[r2SCAN+rVV10] rhombohedral HgMgSeS (R3m): formation energy per atom = -0.88 eV atom⁻¹
[r2SCAN+rVV10] orthorhombic Hf₂KSe₄ (Pnma): formation energy per atom = -1.53 eV atom⁻¹
[r2SCAN+U] orthorhombic Mn₂Ni₅O₈ (Immm): crystal density = 5.93 g/cm³, energy relative to the most stable decomposition products = 34 meV/atom
[HSE06] La2YB3O9 (C2/c): calculated min. direct gap = 6.89 eV